Simulation summary

1. (100) In surface (space group I4/mmm, tetragonal), film 16.8 angstroms in thickness: r²SCAN+SOC (remark: doubtful: it includes the strain energy of another functional's geometry) specific surface energy 0.38 J/m^2 [measured: In (I4/mmm): mean surface energy 0.674 J/m² (high temperature, near melting point)]